{"compound": "gaseous Ti(OMe)", "system": "name: methoxotitanium", "method": "ωB97X-D3(BJ)", "remark": "a ground state's spin is unsure", "Hirshfeld partial charge on titanium [e]": 0.26, "Hirshfeld (stockholder) charge of coordinated methoxide [e]": -0.26, "Hirshfeld spin population ρ_spin(Ti)": 2.96, "Hirshfeld spin population on the methoxy ligand": 0.04}